Ge8S4Te3Se in Cm / revPBE (remark: doubtful: it includes the strain energy of another functional's geometry) / energy of mixing from Ge2SSe and Ge2STe in the Pmn21 structure 2.974 meV/atom